orthorhombic LaYO3 (Pnma) was studied in WC, where its calculated smallest direct gap equals 4.396 eV.

Within HSEsol, HfZr4 (I4/m) is found to have a volume of 22.6 Å³/atom.

Within r²SCAN, rock-salt titanium nitride (Fm-3m) (+1% biaxial strain in the (111) plane) is found to have a lowest optical phonon at the zone centre (negative if imaginary) of 505.2 cm⁻¹.

Within rVV10, orthorhombic stannous chloride (P2<sub>1</sub>2<sub>1</sub>2<sub>1</sub>) (on the lattice of GeCl2) (remark: without LO-TO splitting) is found to have a highest zone-center phonon frequency of 240 cm-1.

rhombohedral Sb<sub>2</sub>Se<sub>2</sub>Te (R3m) (-1.2% uniaxial strain along [1-100]) was studied in rVV10 (remark: without LO-TO splitting), where its highest zone-center phonon frequency equals 179 cm-1.

Within vdW-DF-cx, orthorhombic Ag<sub>3</sub>Sb (Pmmn) (+2.25% biaxial strain in the (010) plane) is found to have a density of states within about 0.2 eV of the Fermi level of 0.231 states/eV per atom, an energy relative to the unstrained cell of 8.094 meV/atom and a mean in-plane stress, positive in tension of 2.939 GPa.

Sn2Ge2STe3 (R3m) (+3% biaxial strain in the (0001) plane, other dimensions held) was studied in PBE0, where its calculated band gap equals 1.33 eV.

Within r²SCAN, ZnC4H4Se3S (P1) (remark: doubtful: two programs disagree under PBEsol) is found to have a mean electron effective mass of 2.16 m_e.

Within r2SCAN+rVV10, orthorhombic WOF<sub>3</sub> (Cmcm) (+2.4% biaxial strain in the (100) plane) (remark: without LO-TO splitting) is found to have a highest zone-center phonon frequency of 790 cm-1.

tetragonal K<sub>2</sub>MgGeSe<sub>4</sub> (I-42m) (+1.2% biaxial strain in the (110) plane) was studied in GGA-PBEsol, where its energy relative to the unstrained cell equals 1.252 meV/atom and its mean in-plane stress, positive in tension equals 0.627 GPa.

Within PET-MAD-S 1.6 (machine-learned potential), tetragonal AgY<sub>2</sub>AsTe<sub>2</sub> (I-4m2) is found to have a lowest optical phonon at the zone centre (negative if imaginary) of 23.35 cm⁻¹.

Measurements on MgSe (zincblende, F-43m) find a band gap of 4.0 eV. Within r²SCAN, wurtzite MgSe (P63mc) is found to have a calculated smallest direct gap of 3.358 eV.

Within r2SCAN+SOC, orthorhombic CsRbPbBrI<sub>3</sub> (Imm2) is found to have a calculated band gap of 1.42 eV.

cubic Rh<sub>3</sub>Co (Pm-3m) was studied in GGA-PBEsol, where its formation energy equals 0.06 eV/atom.

tetragonal HfTiNbAu (P4mm) was studied in HSE06, where its density of states within about 0.2 eV of the Fermi level equals 0.803 states/eV per atom and its mean Fermi velocity equals 4.289 10⁵ m/s.

Within LDA, monoclinic BeCdZn<sub>2</sub>Te<sub>4</sub> (Cm) (remark: doubtful: it includes the strain energy of another functional's geometry) is found to have a formation energy of -0.33 eV/atom.